Computed values

According to DFT-HSE06, BaSr(O2)2 [P21/m] has a calculated least direct gap of 5.39 eV.